Simulation summary

| formula | space group | theory | result |
|---|---|---|---|
| SrScSi₄N₇ | P6₃mc, No. 186 | r2SCAN meta-GGA | ordinary refractive index 2.215; n (E ∥ c) 2.217 |
| TeSO₄ | Ima2, No. 46 | r2SCAN meta-GGA | index of refraction for a-polarized light 2.176; refractive index nb (E ∥ b) 2.046; n (E ∥ c) 1.812 |
| SrZnOTe | P6₃mc, No. 186 | r2SCAN meta-GGA | ordinary refractive index 2.433; n (E ∥ c) 2.126 |
| CIPS (CuInP2S6) | Cc | r2SCAN and r2SCAN+rVV10 | index of refraction for z polarization 2.165; refractive index nb (E ∥ b) 2.699; index of refraction for a-polarized light 2.706 |
| ordered Cd₀.₈Zn₀.₂Se | R3m, No. 160 | r2SCAN meta-GGA | ordinary refractive index 2.557; n (E ∥ c) 2.565 |
| BaMg3GeN4 | Cm | r2SCAN meta-GGA | index of refraction (polarization at polar angle 33° from z, azimuth 180° from x) 2.335; index of refraction (polarization at polar angle 57° from z, azimuth 0° from x) 2.368; refractive index nb (E ∥ b) 2.387 |
| K2PbO3 | Cmc21 | r2SCAN meta-GGA | index of refraction for a-polarized light 1.735; refractive index nb (E ∥ b) 1.799; n (E ∥ c) 2.010 |
| AgP₃Se₆ | C2, No. 5 | r2SCAN and r2SCAN+rVV10 | index of refraction (polarization at polar angle 1° from z, azimuth 0° from x) 2.526; refractive index nb (E ∥ b) 3.403; index of refraction (polarization at polar angle 89° from z, azimuth 180° from x) 3.504 |
| CaIn₂SnO₆ | R3, No. 146 | r2SCAN meta-GGA | ordinary refractive index 2.030; n (E ∥ c) 1.983 |
| Zn2InSbO6 | R3 | r2SCAN meta-GGA | ordinary refractive index 2.085; n (E ∥ c) 2.050 |
| Mg₃GeTe₄ | I4̄2m, No. 121 | r2SCAN meta-GGA | ordinary refractive index 2.577; n (E ∥ c) 2.520 |
| Y₂Cu₂O₂SeS | P4mm, No. 99 | r2SCAN meta-GGA | ordinary refractive index 2.665; n (E ∥ c) 2.448 |
| AgC₁₂N₂H₈Cl | C2, No. 5 | r2SCAN meta-GGA | index of refraction (polarization at polar angle 27° from z, azimuth 0° from x) 1.592; refractive index nb (E ∥ b) 1.916; index of refraction (polarization at polar angle 63° from z, azimuth 180° from x) 2.116 |
| CoAl3O6 | R3 | r2SCAN and r2SCAN+U | ordinary refractive index 2.037; n (E ∥ c) 2.034 |
| ZnIn2TeSe3 | P1 | r2SCAN and r2SCAN+rVV10 | index of refraction (polarization at polar angle 87° from z, azimuth 135° from x) 2.690; index of refraction (polarization at polar angle 29° from z, azimuth 40° from x) 2.696; index of refraction (polarization at polar angle 61° from z, azimuth −134° from x) 2.770 |
| delta-TaON | - | r2SCAN meta-GGA | ordinary refractive index 2.607; n (E ∥ c) 2.548 |